Computed values

| formula | symmetry | theory | specific heat capacity at constant volume c<sub>V</sub> (T = 298 K) [J/(g K)] |
|---|---|---|---|
| Rb<sub>3</sub>KNa<sub>2</sub>Bi<sub>2</sub> | P3m1, #156 | r2SCAN+rVV10 | 0.259 |